According to DFT (r2SCAN), GaPdDy (Pnma, no. 62) has a distance between the nearest palladium and gallium atoms of 2.59 Å and a distance between the nearest dysprosium and palladium atoms of 2.89 Å.
At the DFT (r2SCAN) level, Ga$_3$Au$_4$La$_2$Si (P$\bar{4}$m2, no. 115) shows a bulk modulus of 104 GPa.
According to DFT (r2SCAN), KLi4Pd3F12 (Im-3) has a density of states at the Fermi level of 0.59 per eV per atom.
At the DFT (r2SCAN) level, PtCa$_2$Ge$_2$ (C2/m, no. 12) shows a Fermi-level DOS projected onto Ca 3d orbitals (per eV per Ca atom) of 0.22, a Fermi-level DOS projected onto Pt 5d orbitals (per eV per Pt atom) of 0.25, a Fermi-level DOS projected onto Ge 4s orbitals (per eV per Ge atom) of 0.019 and a Fermi-level DOS projected onto Ge 4p orbitals (per eV per Ge atom) of 0.36.
At the DFT (r2SCAN) level, Al$_2$Au$_3$Ca$_2$ (Cmcm, no. 63) shows a density of states at the Fermi level of 0.36 per eV per atom.
At the DFT (r2SCAN) level, FeCr$_5$ (Cmmm, no. 65) shows a second-order elastic constant C$_{11}$ of 267 GPa, a second-order elastic constant C$_{12}$ of 50.1 GPa, a second-order elastic constant C$_{13}$ of 30.5 GPa, a second-order elastic constant C$_{22}$ of 277 GPa, a second-order elastic constant C$_{23}$ of 32.3 GPa and a second-order elastic constant C$_{33}$ of 293 GPa.
At the r2SCAN+rVV10 level, C12H6F2N2O2 (P-1) shows an energy above hull (E$_{hull}$) of 323 meV/atom, a crystal binding energy relative to isolated atoms of 5.43 eV per atom and a crystallographic density D$_x$ of 1.71 g/cc.
According to DFT (r2SCAN), BiAgOTe (P4/nmm, no. 129) has an occupation n_2p per O atom of 4.9, an O 2p-band center vs. VBM (occupied states) of -4.46 eV, an occupation n_5s per Te atom of 1.8, a Te 5s-band center vs. VBM (occupied states) of -11.19 eV, an occupation n_5p per Te atom of 4.7 and a Te 5p-band center vs. VBM (occupied states) of -2.52 eV.
According to DFT (r2SCAN), ordered CaMg$_{0.75}$Zn$_{0.25}$ (P4/mmm, no. 123) has an interband imaginary permittivity ε″ at 0.5 eV of 29, an interband imaginary permittivity ε″ at 0.75 eV of 7.3, an interband imaginary permittivity ε″ at 1 eV of 4.8, an interband imaginary permittivity ε″ at 1.25 eV of 9.1, an interband imaginary permittivity ε″ at 1.5 eV of 9.4 and an interband imaginary permittivity ε″ at 2 eV of 9.3.
At the DFT (r2SCAN) level, Sn$_3$ZnRh$_2$Ca$_2$ (Cm, no. 8) shows a lightness (L*) of 74, a CIELAB a* of 0.00, a yellowness (b*) of 3 and a CIELAB chroma C* of 3.
At the DFT (r2SCAN) level, AlCu$_5$Y$_6$ (Cmmm, no. 65) shows a Fermi-level DOS projected onto Y 4d orbitals (per eV per Y atom) of 0.70, a Fermi-level DOS projected onto Cu 3d orbitals (per eV per Cu atom) of 0.082 and a Fermi-level DOS projected onto Al 3p orbitals (per eV per Al atom) of 0.48.
At the DFT (r2SCAN) level, In$_2$RhNi (P4/mmm, no. 123) shows a shear modulus of elasticity of 43.9 GPa, an E-modulus of 120 GPa, a Poisson ratio of 0.37, a crystallographic density D$_x$ of 10.3 g/cc, a K of 153 GPa and a universal elastic anisotropy index of 2.8.
At the DFT (r2SCAN) level, Ta$_6$YC$_3$S$_6$ (C2/m, no. 12) shows a volume-normalised absorption cross-section of a small spherical particle in water over 400–700 nm of 16 μm²/μm³ and a volume-normalised absorption cross-section of a small spherical particle in water over 700–1350 nm of 10 μm²/μm³.
According to DFT (r2SCAN), Np$_2$ScLi$_3$Se$_6$ (C2/m, no. 12) has a distance between the nearest lithium and selenium atoms of 2.74 Å, a distance between the nearest scandium and selenium atoms of 2.75 Å and a distance between the nearest neptunium and selenium atoms of 2.92 Å.
At the r2SCAN shifted to the HSE06 gap level, K2NaTlO3 (P21/c) shows a n(589 nm) at 30° from the a axis of 1.90, an index of refraction along b at a wavelength of 589 nm of 1.96 and a n(589 nm) at 36° from c of 2.00.
At the DFT (r2SCAN) level, Al$_2$GaPt$_5$ (Pbam, no. 55) shows an average Pt Bader charge of -1.04 e, an average Ga Bader charge of 0.89 e and an average Al Bader charge of 2.16 e.